First-principles data

Task: estimate the rev-vdW-DF2//r2SCAN+rVV10 result for H2O on Cl- and NH-terminated β-Si3N4(0001) (6.0 and 6.0 per nm², respectively) (coverage 0.67 per nm², reacted: split into OH (on Si) and HCl (with Cl from the surface, unbound), 1 O-H bond opened) (remark: not checked against measurements; other products may be lower).
Answer: reactive adsorption energy from the gas (negative if exothermic) -0.47 eV

Q: What does ωB97M-V//r2SCAN+rVV10 give for SO2 adsorbed on Si(100)-(2×1), with one Cl on each dimer atom (coverage 0.85 per nm², reacted: 1 of its O on 1 Si, its S on 1 Si, inserted into a surface bond, and in the surface 1 Si-Si bond opened) (remark: not checked against measurements; other products may be lower)?
A: The reactive adsorption energy from the gas (negative if exothermic) is -0.44 eV.

Task: estimate the rev-vdW-DF2//r2SCAN+rVV10 result for InMe3 adsorbed on fluorinated anatase TiO2(101), with 5.2 terminal F and 5.2 bridging F per nm² (coverage 0.86 per nm², reacted: split into InCH3 (on F and O) and C2H6 (unbound), 2 In-C bonds opened and 1 C-C bond formed) (remark: not checked against measurements; electrons probably enter the slab's conduction band, so it's sensitive to the cell and method; other products may be lower).
Answer: reactive adsorption energy from the gas (negative if exothermic) -2.47 eV

Task: estimate the r2SCAN+rVV10 result for SiI4 adsorbed on hydroxylated monoclinic HfO2(-111), with 2.3 terminal OH and 2.3 bridging OH per nm² (coverage 0.76 per nm², reacted: split into SiI3 (on Hf and O) and I (on Hf), 1 I-Si bond opened) (remark: not checked against measurements; other products may be lower).
Answer: reactive adsorption energy from the gas (negative if exothermic) -2.65 eV

Q: What does rev-vdW-DF2 give for the SiH2I2/C54-TiSi2(001) adsorption system with a bare substrate (coverage 0.64 per nm², reacted: split into SiH2 (on Si and Ti) and 2 × I (on Ti), 2 I-Si bonds opened) (remark: not checked against measurements; the thin slab distorts; the surface is metastable, as it has a lower form; other products may be lower)?
A: The reactive adsorption energy from the gas (negative if exothermic) is -3.78 eV.

Task: estimate the ωB97M-V//r2SCAN+rVV10 result for HfCl4 adsorbed on dehydrated a-SiO2 with strained, exposed Si sites and a free OH density of 1.4 nm⁻² (coverage 0.69 per nm², reacted: split into HfCl3 (on O) and Cl (on Si), 1 Hf-Cl bond opened) (remark: the same calculation in r2SCAN+rVV10 missed its lab check; one small patch, and a learned potential made the glass; the surface is metastable, as it has a lower form; other products may be lower).
Answer: reactive adsorption energy from the gas (negative if exothermic) -2.96 eV

Q: What does RPBE-D3//r2SCAN+rVV10 give for acetic acid adsorbed on Si0.5Ge0.5(100), with OH on each dimer's Si and H on its Ge, on alternate sides of the row (coverage 0.82 per nm², reacted: 1 of its O on 1 Si, 1 of its C on 1 Ge, inserted into a surface bond, and in the surface 1 Ge-Si bond opened) (remark: not checked against measurements; one random arrangement of the alloy; other products may be lower)?
A: The reactive adsorption energy from the gas (negative if exothermic) is -0.61 eV.

Task: estimate the r2SCAN+rVV10 result for ZnEt2 adsorbed on bare β-Ga2O3(010) (coverage 0.73 per nm², reacted: split into ZnC2H5 (on Ga and O) and C2H5 (on Ga), 1 Zn-C bond opened) (remark: not checked against measurements; the surface is metastable, as it has a lower form; other products may be lower).
Answer: reactive adsorption energy from the gas (negative if exothermic) -3.35 eV

Task: estimate the HSE06-D3//r2SCAN+rVV10 result for adsorbed H2O on a bare monoclinic ZrO2 (001) surface (coverage 0.93 per nm², reacted: split into OH (on Zr) and H (on O), 1 O-H bond opened) (remark: the surface is metastable, as it has a lower form; other products may be lower).
Answer: reactive adsorption energy from the gas (negative if exothermic) -2.57 eV

Q: What does rev-vdW-DF2 give for 1,3-dimethylimidazol-2-ylidene adsorbed on TiN(111), with a full layer of O in the places of the next N, and H on one O in three (coverage 1.08 per nm², reacted: C5H9N2 (with H from the surface, unbound)) (remark: not checked against measurements; an idealized termination; other products may be lower)?
A: The reactive adsorption energy from the gas (negative if exothermic) is -1.81 eV.

Task: estimate the vdW-DF2 result for In(CH3)3 on bare Ru(0001) (coverage 0.99 per nm², reacted: split into InCH3 (on Ru) and 2 × CH3 (on Ru), 2 In-C bonds opened) (remark: the same calculation in r2SCAN+rVV10 missed its lab check).
Answer: reactive adsorption energy from the gas (negative if exothermic) -2.23 eV

Task: estimate the rev-vdW-DF2 result for HfCl4 adsorbate on a clean CoSi2(111) substrate ending in a Si/Co/Si trilayer (coverage 0.91 per nm², reacted: split into HfCl3 (on Co and Si) and Cl (on Co and Si), 1 Hf-Cl bond opened) (remark: not checked against measurements; other products may be lower).
Answer: reactive adsorption energy from the gas (negative if exothermic) -1.17 eV

Task: estimate the vdW-DF2 result for trisilylamine adsorbed on W(110), with half a layer of O in threefold hollows (2×1) (coverage 0.88 per nm², reacted: split into Si3NH7 (on O and W) and 2 × H (on W), 2 Si-H bonds opened) (remark: not checked against measurements; other products may be lower).
Answer: reactive adsorption energy from the gas (negative if exothermic) -1.18 eV

Q: What does HSE06-D3//r2SCAN+rVV10 give for adsorbed PCl3 on unpassivated Ge(100) with a p(2×2) buckled-dimer reconstruction (coverage 0.78 per nm², reacted: split into PCl2 (on Ge) and Cl (on Ge), 1 P-Cl bond opened) (remark: the same calculation in r2SCAN+rVV10 missed its lab check; other products may be lower)?
A: The reactive adsorption energy from the gas (negative if exothermic) is -2.57 eV.

Task: estimate the vdW-DF2 result for TiCl4 on an otherwise clean Ni(111) surface (coverage 1.20 per nm², reacted: split into TiCl3 (on Ni) and Cl (on Ni), 1 Ti-Cl bond opened) (remark: the same calculation in r2SCAN+rVV10 missed its lab check; other products may be lower).
Answer: reactive adsorption energy from the gas (negative if exothermic) -1.11 eV

Task: estimate the vdW-DF2 result for H2O2 adsorbed on bare Co(0001) (coverage 1.19 per nm², reacted: split into 2 × OH (on Co), 1 O-O bond opened) (remark: the same calculation in r2SCAN+rVV10 missed its lab check; other products may be lower).
Answer: reactive adsorption energy from the gas (negative if exothermic) -4.19 eV

Task: estimate the rev-vdW-DF2 result for octafluorocyclobutane adsorbed on bare cubic TaN(100), distorted (coverage 0.65 per nm², reacted: split into C4F6 (on Ta) and 2 × F (on Ta), 2 C-F bonds opened) (remark: the same calculation in r2SCAN+rVV10 missed its lab check; the thin slab distorts; the surface is metastable, as it has a lower form).
Answer: reactive adsorption energy from the gas (negative if exothermic) -4.77 eV

Q: What does rev-vdW-DF2//r2SCAN+rVV10 give for NH3 adsorbed on AlN(0001), with OH on three in four of the top Al atoms and H2O on the rest (coverage 1.00 per nm², reacted: NH4 (with H from the surface, unbound)) (remark: not checked against measurements; the slab has an unscreened polarization field; the surface is metastable, as it has a lower form; other products may be lower)?
A: The reactive adsorption energy from the gas (negative if exothermic) is -0.82 eV.

Q: What does r2SCAN+rVV10 give for the H2S/GaN(10-10) adsorption system with a bare substrate (coverage 1.01 per nm², reacted: split into SH (on Ga) and H (on N), 1 S-H bond opened) (remark: not checked against measurements)?
A: The reactive adsorption energy from the gas (negative if exothermic) is -2.77 eV.

Task: estimate the r2SCAN+rVV10 result for AlMe2Cl adsorbed on Ir(111), with a quarter layer of O in fcc hollows (2×2) (coverage 0.98 per nm², reacted: split into AlCH3Cl (on Ir and O) and CH3 (on O), 1 Al-C bond opened) (remark: not checked against measurements; counts from the monomer, though the vapour can be largely dimers; other products may be lower).
Answer: reactive adsorption energy from the gas (negative if exothermic) -3.44 eV

Task: estimate the RPBE-D3//r2SCAN+rVV10 result for B2H6 adsorbed on hydroxylated bixbyite Y2O3(111), with 3.1 bridging OH per nm² (coverage 0.52 per nm², reacted: split into BH4 (on Y) and BH2 (on O), 2 B-H bonds opened) (remark: not checked against measurements; other products may be lower).
Answer: reactive adsorption energy from the gas (negative if exothermic) -2.08 eV

Q: What does rev-vdW-DF2 give for BCl3 on clean NiSi(010) (Pnma setting, b the shortest axis) (coverage 0.89 per nm², reacted: split into BCl2 (on Ni and Si) and Cl (on Si), 1 B-Cl bond opened) (remark: not checked against measurements; the thin slab distorts; the surface is metastable, as it has a lower form; other products may be lower)?
A: The reactive adsorption energy from the gas (negative if exothermic) is -1.77 eV.

Task: estimate the r2SCAN+rVV10 result for Cl2 adsorbed on bare amorphous InGaZnO4 (coverage 0.86 per nm², reacted: split into Cl (on Zn) and Cl (on O and Zn), 1 Cl-Cl bond opened) (remark: not checked against measurements; one small patch, and a learned potential made the glass; other products may be lower).
Answer: reactive adsorption energy from the gas (negative if exothermic) -1.80 eV

Task: estimate the r2SCAN+rVV10 result for SiPh(OMe)3 adsorbed on bare RuO2(110) (coverage 0.85 per nm², reacted: split into SiC8H11O2 (on O and Ru) and CH3O (on Ru), 1 Si-O bond opened) (remark: this method missed its lab check; the slab's magnetism is unchecked; the slab's magnetism is probably much exaggerated; other products may be lower).
Answer: reactive adsorption energy from the gas (negative if exothermic) -3.58 eV

Q: What does rev-vdW-DF2 give for H2O on an otherwise clean Ti(0001) surface (coverage 0.84 per nm², reacted: split into O (on Ti) and 2 × H (on Ti), 2 O-H bonds opened) (remark: the same calculation in r2SCAN+rVV10 missed its lab check; the program warned about an electronic state; other products may be lower)?
A: The reactive adsorption energy from the gas (negative if exothermic) is -5.74 eV.

Task: estimate the ωB97M-V//r2SCAN+rVV10 result for ZrCp(NMe2)3 adsorbed on amorphous Al2O3 with 7.2 OH per nm² (coverage 0.45 per nm², reacted: ZrC11H24N3 (with H from the surface, on O)) (remark: not checked against measurements; one small patch, and a learned potential made the glass; the surface is metastable, as it has a lower form; other products may be lower).
Answer: reactive adsorption energy from the gas (negative if exothermic) -2.56 eV

Task: estimate the rev-vdW-DF2//r2SCAN+rVV10 result for HfCl4 adsorbed on fluorinated wurtzite ZnO(10-10), with 11.9 F per nm² (coverage 0.75 per nm², reacted: split into HfCl3 (on F, O and Zn) and Cl (on Zn), 1 Hf-Cl bond opened) (remark: not checked against measurements; the surface is metastable, as it has a lower form; other products may be lower).
Answer: reactive adsorption energy from the gas (negative if exothermic) -2.25 eV

Task: estimate the RPBE result for F2 adsorbed on bare Cu(111) (coverage 1.14 per nm², reacted: split into 2 × F (on Cu), 1 F-F bond opened) (remark: the same calculation in r2SCAN+rVV10 missed its lab check).
Answer: reactive adsorption energy from the gas (negative if exothermic) -5.25 eV

Task: estimate the r2SCAN+rVV10 result for Ta(NMe2)5 adsorbed on bare Mo(110) (coverage 0.89 per nm², reacted: split into TaC8H24N4 (on Mo) and C2H6N (on Mo), 1 Ta-N bond opened) (remark: this method missed its lab check; other products may be lower).
Answer: reactive adsorption energy from the gas (negative if exothermic) -3.11 eV

Q: What does HSE06-D3//r2SCAN+rVV10 give for trisilylamine adsorbed on bare Cu2O(111) (coverage 0.81 per nm², reacted: split into Si3NH8 (on Cu and O) and H (on Cu), 1 Si-H bond opened) (remark: not checked against measurements; the surface is metastable, as it has a lower form; other products may be lower)?
A: The reactive adsorption energy from the gas (negative if exothermic) is -3.40 eV.

Task: estimate the rev-vdW-DF2 result for HCl on an otherwise clean Pt(111) surface (coverage 0.94 per nm², reacted: split into Cl (on Pt) and H (on Pt), 1 Cl-H bond opened) (remark: the same calculation in r2SCAN+rVV10 missed its lab check; other products may be lower).
Answer: reactive adsorption energy from the gas (negative if exothermic) -1.02 eV

Task: estimate the r2SCAN+rVV10 result for dicobalt hexacarbonyl tert-butylacetylene adsorbed on bare bixbyite In2O3(111) (coverage 0.56 per nm², reacted: 2 of its C on 1 O, 1 of its Co on 1 O, 2 of its O on 1 In, rearranged, and in the adsorbate 2 Co-C bonds opened and 1 C-C, 1 Co-O and 1 Co-C bonds formed, and in the surface 3 In-O bonds opened) (remark: not checked against measurements; electrons probably enter the slab's conduction band, so it's sensitive to the cell and method; other products may be lower).
Answer: reactive adsorption energy from the gas (negative if exothermic) -2.98 eV